| Crystal | Functional | Remark | Solute segregation energy from the preferred site in bulk rhodium (negative for binding) [eV] |
|---|---|---|---|
| Ta diffusion along the Σ5 (210)[001] symmetric tilt grain boundary in fcc Rh | RPBE | the same calculation in r2SCAN missed its lab check | -0.09 |